Computed values

Formula, Symmetry, Method, Result
PtIr, P4/nmm, r²SCAN, crystallographic density D_x 21.83 g/cc; energy relative to the most stable decomposition products 12 meV per atom; cohesive energy (E_coh) 6.36 eV per atom; DOS(E_F) 1.16 per eV per atom
Sn8Sr8K8HCl38F, P1, r²SCAN+rVV10, crystallographic density D_x 3.28 g/cc; energy relative to the most stable decomposition products 30 meV per atom; cohesive energy (E_coh) 3.75 eV per atom
Be5Ni4Co, R-3m, r²SCAN, crystallographic density D_x 6.54 g/cc; energy relative to the most stable decomposition products 6 meV per atom; cohesive energy (E_coh) 4.65 eV per atom; DOS(E_F) 0.19 per eV per atom
TiWO5, Pnma, r²SCAN+U, crystallographic density D_x 4.40 g/cc; energy relative to the most stable decomposition products 56 meV per atom